First-principles data

With r2SCAN meta-GGA, we obtain for Ru4Co2MnNi (space group Amm2) (remark: doubtful) a magnetic moment of 0.24 μB/atom.